First-principles data

| formula | symmetry | system | theory | remark | result |
|---|---|---|---|---|---|
| CdSiMoO6 | P312 | - | r2SCAN | - | average volume per atom 11.3 Å³/atom |
| GaBP2 | P3m1 | +1.6% (0001) biaxial strain | GLLB-SC | - | electron band mass 0.33 mₑ |
| SnPtS2Se2 | - | two-dimensional (2D) nanosheet, +0.5% in-plane uniaxial strain perpendicular to the shortest lattice vector | r2SCAN | - | electron band mass 0.47 mₑ |
| FePd | Pm-3m | - | revTPSS | not the ground state | average volume per atom 13.6 Å³/atom |
| Ba3MgP2O | P4/mmm | - | PBE | - | average volume per atom 32.6 Å³/atom |
| Th2CeO6 | Immm | -0.8% uniaxial strain along [001] | PBEsol | - | strain energy 0.630 meV per atom; uniaxial stress (+ tensile, − compressive) -1.770 GPa |
| GeSi2N4 | Pm | uniaxial [010] strain of -2% | LDA | - | a-axis lattice constant 7.758 angstrom; cell length b 2.898 angstrom; length of lattice vector c 7.777 angstrom; mass per unit volume 4.045 g/cm^3; average nearest-neighbour interatomic distance 1.742 angstrom; minimum first-shell distance around Si 1.713 angstrom |
| HfSnSi2O8 | I-4m2 | - | PBEsol | - | lowest zone-centre optic mode frequency (negative when imaginary) 134.6 cm^-1; ε∞ (isotropic average) 3.975 |
| BaTi2O5 | C2 | (100) in-plane biaxial strain of -3.6%, no out-of-plane cell relaxation | r2SCAN | - | electron band mass 0.89 mₑ |
| Sn4SSeTe2 | P2/m | - | PBE | - | calculated bandgap energy 0.00 eV |
| CoNi3Si4 | Pm | uniaxial [010] strain of +3% | PBE | - | a-axis lattice constant 5.121 angstrom; cell length b 3.352 angstrom; length of lattice vector c 5.652 angstrom; mass per unit volume 5.944 g/cm^3; average nearest-neighbour interatomic distance 2.278 angstrom; minimum first-shell distance around Co 2.262 angstrom |
| tetragonal WO3 | P4/nmm | (110) in-plane biaxial strain of -4.5%, no out-of-plane cell relaxation | PBE | - | average nearest-neighbour interatomic distance 1.816 angstrom; minimum first-shell distance around O 1.760 angstrom; longest O–neighbour distance in the first coordination sphere 1.914 angstrom |
| YSc4InN6 | C2/m | +2.4% biaxial strain in the (001) plane | LAK | - | harmonic average of the effective mass of holes over crystal directions 0.508 mₑ |
| Hg2Zn4Se3Te3 | P3m1 | [11-20], [0001] shear strain component = +2.25% | PBEsol | - | strain energy 0.720 meV per atom; shearing stress (τ) 0.378 GPa |
| Ba2SnTiO6 | Fm-3m | uniaxial [110] strain of -1% | PBEsol | - | average volume per atom 13.3 Å³/atom |
| monoclinic In2Ge2O7 | - | uniaxial [100] strain of -0.8% | PBE | - | harmonic average of the effective mass of holes over crystal directions 1.290 mₑ; strain energy 0.362 meV per atom; uniaxial stress (+ tensile, − compressive) -0.959 GPa |